First-principles data

## ZrRb2ClI4Br in I4mm
DFT (LDA) results
remark: doubtful: the cell and its end members may not have kept one structure
energy of mixing ΔE_mix (reference states: Rb2ZrClBr5 and Rb2ZrClI5, both in space group I4mm): -4.557 meV atom⁻¹